luzonite AlGa3As4 [No. 215], Re substituting for Al, ordered alloy | r2SCAN with HSE06 band edges (remark: spin-orbit coupling matters here, and is left out; less sure for a partly filled d or f shell) | (0/1+) CTL above the VBM 0.40 eV | (0/1+) CTL below the CBM 1.27 eV
substrate-free HfO2 film with a thickness of 10 cation layers, cut parallel to the (111) plane of the polar Pca21 crystal, polar along c, F⁻ addition (positive face) paired with O-to-F exchange (negative face), 1 of each per cell, in-plane area 45 Å² | r2SCAN+rVV10 (remark: not checked against measurements) | effective coordination number in cation layer 7, counted from the positively polarized surface 6.8 | effective coordination number in cation layer 8, counted from the positively polarized surface 6.8 | effective coordination number in cation layer 9, counted from the positively polarized surface 6.8 | effective coordination number in cation layer 10, counted from the positively polarized surface 5.9
TiN [Fm-3m], B step (close-packed, with a triangular microfacet) on the Ti-ended (111) surface, unreconstructed, one layer high, from the vicinal (331) surface with terraces 6.0 Å wide, lowest-energy edge termination in PBEsol at midway chemical potentials, whose least coordinated atom is Ti with 3 neighbours, with 0.67 more N atoms per period than the crystal and its terraces would have | PBEsol (remark: such dipoles came out smaller than the few measured ones) | step-edge dipole p_step per unit cell along the step (positive if the work function drops) 0.439 D
rupture of the B-N bond of the B(NH2)(OH)-NHB(NH2)2 cluster model of BN by water, aqueous, alternative associative route rather than the lowest found, in neat water with 3 additional explicit waters | DLPNO-CCSD(T)/CBS//B3LYP-D4 plus ωB97M-V/SMD solvation (remark: this method missed its lab check) | activation free energy at 25 °C (largest rise from the reactants or any earlier minimum) 100.3 kJ/mol
amorphous-phase HfAl2O5, one Ar atom, bottleneck of one cell, d(center–nearest atom) = 1.09 Å in the unperturbed host, guest–host d_min = 2.43 Å for Ar···O | r2SCAN+rVV10 (remark: a learned potential made the glass; bonds of the glass change; one of the path's saddles is unconfirmed, so the barrier may be too low) | hop length 1.0 Å | maximum net host-atom displacement Δr_max for the jump 1.2 Å | E_TS − E(shallower site) for that single hop at coarser settings 0.78 eV | barrier height of that single hop above the lower of its two minima, at coarser numerical settings 0.94 eV
magnesium aluminate spinel [No. 227], Co interstitial | HSE06 (remark: a lower state may be missing; this method missed its lab check on levels) | E_ZPL (hole capture, initial charge +1) 3.90 eV | d_FC (hole capture, initial charge state +1) 1.22 eV | avg. phonon energy (h⁺ capture at q = +1) 86 meV | lower bound to the Huang-Rhys S factor for hole capture at a centre in charge state +1 14.1 | classical energy barrier for hole capture by multiphonon emission at charge +1 1.48 eV | peak emission energy E_em for hole capture at charge +1 (if radiative) 2.68 eV
clean AlN(0001)-2×2 with Al adatoms, reaction PH3(g) → PH2* + H* (dissociative adsorption; PH2 goes to the Al rest atom and H to the Al adatom) at an adatom and the nearest rest atom (bare Al and bare Al), 1.00 nm² cell | rev-vdW-DF2//r2SCAN+rVV10 (remark: r2SCAN+rVV10 missed its lab check on barriers; a lower path may exist; one fragment hasn't reached its own site; other bonds change too) | reverse barrier 1.32 eV
the reaction SiCl2OC(CH3)(CHC(CH3)(O))* → acac* + SiCl2* on Sc/Si-terminated ScSi(010) (axes c < a < b), acac: acetylacetonate | harmonic transition-state theory on rev-vdW-DF2 (remark: this method missed its lab check on barriers; the barrier may be too low, as DFT didn't follow the whole path) | lg(k_fwd/s⁻¹) at 200 °C 5.2 | lg(k_fwd/s⁻¹) at 300 °C 6.7 | lg(k_fwd/s⁻¹) at 400 °C 7.8 | log10 of the reverse rate constant in s⁻¹ at 300 °C, per site at unit coverages 0.9
dissociation of adsorbed Al(CH3)2Cl into adsorbed Al(CH3)2 and Cl on the Al/Ru-terminated RuAl(110) surface | RPBE//rev-vdW-DF2 (remark: it probably has a faster way to split; no saddle, as the path falls straight to the products) | top of the proposed energy profile, referenced to the adsorbed reactant 0.15 eV | maximum energy along the proposed reaction path, relative to the gas-phase reactant -0.70 eV
amorphous gallium zinc oxide with an atomic Ga:Zn ratio of 1:2, Zn atom (bonded to 4 O at 1.90 to 2.10 Å), sample 7, generated by quenching, no defect introduced | HSE06 on r2SCAN geometries (remark: such values missed their lab check; a learned potential made the glass; the sign means little, as η is near 1) | C_Q (e²qQ/h) of ⁶⁷Zn -20.0 MHz
gas-phase dissociation ReO2(NMe2)⁺ → ReO2 + NMe2⁺ (rearranged) | ωB97M-V//ωB97X-D3(BJ) (remark: not checked against measurements) | energy of dissociation at 0 K 1.74 eV
4H-SiC [P63mc], Li on Si's site, 4H polytype, quasi-cubic (k) Si site, neutral, 3 unpaired electrons | PBEsol (partly with r2SCAN force constants) + T-matrix (remark: not checked against measurements; leaves out scattering by the defect's spin or reorientation; the change in the bonds probably reaches beyond the atoms calculated; from a small supercell, whose images affect the defect strongly) | minimum resonant phonon-scattering frequency, sharp or broad, from the phase shifts δ(ω) 6.4 THz